compound & space group & theory & result \\
\hline
Mg2Ge & Pnma & DFT-r2SCAN & mean Bader basin volume (Mg) 7.1 Å³; mean Bader basin volume (Ge) 45.6 Å³ \\
ZrCoAs2 & P4/nmm & DFT-r2SCAN & mean Bader basin volume (Zr) 13.8 Å³; mean Bader basin volume (Co) 11.6 Å³; mean Bader basin volume (As) 19.9 Å³ \\
Ag2Au4Ga & Cmmm & DFT-r2SCAN & mean Bader basin volume (Ag) 17.7 Å³; mean Bader basin volume (Au) 20.1 Å³; mean Bader basin volume (Ga) 12.2 Å³ \\
TaPdTe$_{2}$ & P2$_{1}$/c & r2SCAN+rVV10 & mean Bader basin volume (Pd) 17.5 Å³; mean Bader basin volume (Ta) 15.5 Å³; mean Bader basin volume (Te) 32.4 Å³ \\